With PBEsol, we obtain for ordered Zr$_{0.5}$Ti$_{1.5}$As in I4mm a formation energy of -1.0 eV per atom. Calculations on trigonal RaAcAu3Pb in P3m1 with PBEsol yield a formation energy of -0.7 eV per atom. With r2SCAN, we obtain for Li$_{2}$BaTiTe$_{4}$ in I-42m a formation energy of -1.2 eV per atom. Calculations on Sr$_{2}$Re$_{3}$O$_{12}$Cl in P-1 with r2SCAN yield a formation energy of -2.2 eV per atom. With r2SCAN, we obtain for NaTi3N4 in C2/m a formation energy of -1.6 eV per atom. With r2SCAN, we obtain for Zn3Ga2Se6 in R3 a formation energy of -0.8 eV per atom. Calculations on Li2Pb2Te3 in R-3m with r2SCAN yield a formation energy of -0.8 eV per atom. With PBEsol, we obtain for Hf$_{2}$AuC in P6$_{3}$/mmc a formation energy of -0.7 eV per atom. Calculations on NaLaO$_{2}$ in I4$_{1}$/amd with r²SCAN+rVV10 yield a formation energy of -2.9 eV per atom. With rev-vdW-DF2, we obtain for Tl$_{2}$MgCl$_{2}$ in R-3m a formation energy of -1.1 eV per atom. Calculations on TlAlMo$_{2}$O$_{8}$ in P-3 with r2SCAN yield a formation energy of -2.3 eV per atom. With r2SCAN, we obtain for CsLuF$_{4}$ in P2$_{1}$/c a formation energy of -3.9 eV per atom. Calculations on CaCdGe$_{2}$O$_{6}$ in R3 with r2SCAN yield a formation energy of -2.0 eV per atom. With r²SCAN+D4, we obtain for AgH$_{3}$F$_{4}$ in R-3 a formation energy of -1.6 eV per atom. Calculations on Cs$_{2}$PtI$_{6}$ in I4mm with r²SCAN+rVV10 yield a formation energy of -0.9 eV per atom. Calculations on NaMoO$_{3}$ in Pnma with r2SCAN yield a formation energy of -2.2 eV per atom. Calculations on HfPb$_{9}$ in P4/mmm with r²SCAN+rVV10 yield a formation energy of 0.0 eV per atom. As measured, ZnSnAs2 (I-42d) has a formation enthalpy of -58.6 kJ/mol. Calculations on chalcopyrite ZnSnAs2 in I-42d with r2SCAN yield a formation energy of -0.3 eV per atom. As measured, ZnSe (F-43m) has a formation enthalpy of -163 kJ/mol (298 K). Calculations on B1 ZnSe with r2SCAN yield a formation energy of -0.5 eV per atom. Calculations on Ru3SnC in Pm-3m with r2SCAN yield a formation energy of 0.1 eV per atom. With PBEsol, we obtain for Li$_{3}$BaCd$_{2}$ in P6/mmm a formation energy of -0.2 eV per atom. Calculations on NaCa$_{2}$Mg$_{5}$Pd$_{2}$ in P4/mbm with r2SCAN yield a formation energy of -0.3 eV per atom. With PBE0, we obtain for Cs$_{2}$LuF$_{5}$ in Amm2 a formation energy of -3.5 eV per atom. With r2SCAN, we obtain for CaPt$_{2}$ in P6$_{3}$/mmc a formation energy of -1.0 eV per atom.